{"compound": "underdense amorphous InGaZnO4 of density 5.53 g/cm³", "system": "O atom (neighbours Ga at 1.84 Å (which has 4 O), In at 2.06 Å (5 O), In at 2.15 Å (4 O); 3.1 Å from the defect) at an O vacancy (charge +1; the missing O was bonded to 2 In and 1 Ga; nearest metals In at 2.0 Å, In at 2.2 Å, Ga at 2.8 Å, Zn at 3.8 Å and Zn at 4.0 Å)", "method": "HSE06 on r²SCAN geometries", "remark": "not checked against measurements; a learned potential made the glass; this form is never the stable one in HSE06", "one-third of the trace of the ¹⁷O hyperfine tensor [MHz]": -73.2, "principal ¹⁷O hyperfine coupling constant of smallest magnitude [MHz]": -59.8, "principal ¹⁷O hyperfine coupling constant of intermediate magnitude [MHz]": -60.0, "principal ¹⁷O hyperfine coupling constant of largest magnitude [MHz]": -99.8}